{"formula": "thermal ALD of Rh on Rh(111) from Rh(acac)(CO)2, then O2, then H2", "case": "doses: 10 Pa for 2 s then 100 Pa for 10 s then 100 Pa for 10 s, with 5 s purges, acac: acetylacetonate", "xc": "a mean-field microkinetic model on RPBE//rev-vdW-DF2 (worse than guessing on published processes)", "remark": "this model missed its lab check; the model has no sink for the precursor's carbon, so any that stays limits growth; self-limited growth, with solid C favoured", "net Rh growth per cycle (200 °C) [atoms/nm²]": 0.58}